First-principles data

| Formula | Symmetry | Method | Remark | ω_max(Γ) [1/cm] |
|---|---|---|---|---|
| Cd2SnGeN4 | I-4 | DFT-PBEsol | without LO-TO splitting | 710 |